When a two-dimensional (2D) nanosheet of MoWS<sub>4</sub> (uniaxial strain ε<sub>yy</sub> = -0.75%, y in-plane and ⊥ shortest lattice vector) is calculated with revPBE+SOC, the theoretical lowest direct bandgap is 1.548 eV. When W<sub>2</sub>S<sub>3</sub>Se in Pmm2, orthorhombic is calculated with PBE+rVV10L, the theoretical lowest direct bandgap is 1.214 eV.